With r²SCAN on r²SCAN+rVV10 geometries, we obtain for a surface Co atom (bonded to 9 Co, and to C of the adsorbate; 0.1 Å above the adsorbate-free surface's top heavy atom; one of 3 alike) beside intact adsorbed benzene on uncovered (0001) face of cobalt (θ = 1.19 nm⁻²) a ground-state Bader charge of Co of 0.13 e, a Bader charge of Co with the core hole (hole charge included) of 0.01 e, a spin magnetic moment localised on the cobalt site in the ground state (GS) of 1.63 μ_B and a spin magnetic moment localised on the cobalt site with the core-level vacancy present of 0.34 μ_B.

Calculations on a surface Co atom (bonded to 7 Si, and to Si of the adsorbate; 0.5 Å below the adsorbate-free surface's top heavy atom) beside reacted SiH2Cl2 (split into ClH2Si (on Co and Si) and Cl (on Co and Si)) on clean Si-Co-Si trilayer-terminated CoSi2(111) (θ = 0.91 nm⁻²) with r²SCAN on r²SCAN+rVV10 geometries (remark: other products may be lower) yield a ground-state Bader charge of Co of -1.17 e and a Bader charge of Co with the core hole (hole charge included) of -0.86 e.

Calculations on Co interstitial migration in TaB2 [P6/mmm, #191] with DFT-r2SCAN yield a Bader charge on Co at the saddle point of -0.47 e, a m_Co at the TS of 0.0 μ_B, a saddle-point relaxation volume of 17.5 Å3, a closest Co-B contact in the saddle-point configuration of 1.92 Å and a closest Co-Ta contact in the saddle-point configuration of 2.09 Å.

Calculations on Co migration by the vacancy mechanism in MoC [P-6m2] (on Mo's site, paired with a vacancy of Mo) with DFT-r2SCAN yield a Bader charge on Co at the saddle point of 0.61 e, a m_Co at the TS of 0.71 μ_B, a saddle-point relaxation volume of -3.1 Å3, a closest Co-C contact in the saddle-point configuration of 2.13 Å and a closest Co-Mo contact in the saddle-point configuration of 2.77 Å.

Calculations on Co diffusing by the vacancy mechanism in RuAl [Pm-3m, #221] (substituting for Al, as a complex with a vacant Al site) with DFT-r2SCAN yield a Bader charge on Co at the saddle point of -1.24 e, a m_Co at the TS of 1.05 μ_B, a saddle-point relaxation volume of -0.3 Å3, a closest Co-Al contact in the saddle-point configuration of 2.26 Å and a closest Co-Ru contact in the saddle-point configuration of 2.54 Å.

With r²SCAN on r²SCAN+rVV10 geometries, we obtain for a Co atom (bonded to 5 C; one of 2 alike) of intact adsorbed dicobalt hexacarbonyl tert-butylacetylene on uncovered (111) face of rhodium (θ = 1.01 nm⁻²) (remark: at best metastable, as a reacted form is lower) a ground-state Bader charge of Co of 0.55 e, a Bader charge of Co with the core hole (hole charge included) of 0.40 e and a change in adsorbate Bader electron population from the ground state to the core-hole state (overestimates electron transfer) of 0.97.

With DFT-r2SCAN, we obtain for Co interstitial in hydrogenated amorphous silicon carbonitride (a-SiCN:H, 39 at.% H) (defect charge +2, energetically preferred site of each cell, arithmetic mean over cells) (remark: the glass is a bond-switching model) a q_Bader(Co) of 1.03 e and a net magnetic moment (spin) of 2.5 μ_B.

Calculations on the Co_N defect in V2N [P-31m, #162] (lowest-energy inequivalent site) with DFT-r2SCAN yield a Co Bader charge of -1.36 e, a Co site moment, m(Co) of 0.0 μ_B, a defect relaxation volume of 8.8 Å3 and a minimum Co-V distance of 2.06 Å.

With DFT-r2SCAN, we obtain for Co diffusing by the vacancy mechanism in TiB2 [P6/mmm, #191] (substituting for Ti, as a complex with a vacant Ti site) a Bader charge on Co at the saddle point of 0.43 e, a m_Co at the TS of 1.69 μ_B, a saddle-point relaxation volume of 2.8 Å3, a closest Co-B contact in the saddle-point configuration of 2.19 Å and a closest Co-Ti contact in the saddle-point configuration of 2.45 Å.

Calculations on Co interstitial migration in Ta4N5 [I4/m, #87] with DFT-r2SCAN yield a Bader charge on Co at the saddle point of 0.60 e, a m_Co at the TS of 1.37 μ_B, a saddle-point relaxation volume of 12.5 Å3, a closest Co-N contact in the saddle-point configuration of 1.94 Å and a closest Co-Ta contact in the saddle-point configuration of 2.50 Å.

With DFT-r2SCAN, we obtain for Co substituting for Au at the (111) coherent twin boundary in Au [Fm-3m, #225] (remark: an electronic state is unsure) a Bader charge on Co at the site closest to the fault plane of 0.64 e, a d_min(Co–X) at the site nearest the fault plane, X = any neighboring atom of 2.86 Å, a QTAIM charge of Co at a site remote from the fault of 0.65 e, a d_NN(Co) far from the fault of 2.861 Å and a V_rel (far from the fault) of -4.3 Å3.

With r²SCAN on r²SCAN+rVV10 geometries, we obtain for a Co atom (in C5H5Co; bonded to 5 C, and to 3 Ir of the surface) of reacted CoCp(CO)2 (split into C5H5Co (on Ir) and 2 × CO (on Ir)) on uncovered (111) face of iridium (θ = 0.98 nm⁻²) (remark: other products may be lower) a ground-state Bader charge of Co of 0.51 e, a Bader charge of Co with the core hole (hole charge included) of 0.35 e and a change in adsorbate Bader electron population from the ground state to the core-hole state (overestimates electron transfer) of 1.10.